Formula & Symmetry & System & Theory & Remark & Result \\
\hline
monoclinic HfO2 & P2_1/c & Va_Hf, total magnetic moment 1 μB for q = -1 and 0 μB for q = -2, metastable configuration at q = -2 & DD-r2SCAN + one-dimensional multiphonon theory with HSE06 coupling & one charge is never the lowest (negative U); one vibration describes it poorly; depends on where the coupling is taken; such values missed their lab check badly, and real capture can be far faster & direct multiphonon capture cross-section at 300 K (electron capture at charge -1) 2.5e-23 cm² \\
α-quartz SiO2 & P3_221 & H_i–Mg_Si complex, net spin moment: 1 μB for charge 0, 0 μB for charge -1 & DD-r2SCAN + one-dimensional multiphonon theory with HSE06 coupling & from an extrapolated curve; other routes probably dominate; near or past the s-wave limit, so it only shows fast capture; such values missed their lab check badly, and real capture can be far faster & direct multiphonon capture cross-section at 300 K (hole capture at charge -1) 1.9e-19 cm² \\
monoclinic InGaZnO4 & P2/m & Ir_Ga, ordered cation arrangement, net magnetization 1 μB (q = +1), 2 μB (q = 0) & r2SCAN + one-dimensional multiphonon theory with HSE06 coupling & other routes probably dominate; depends on where the coupling is taken; such values missed their lab check badly, and real capture can be far faster & direct multiphonon capture cross-section at 300 K (hole capture at charge 0) 7.3e-17 cm² \\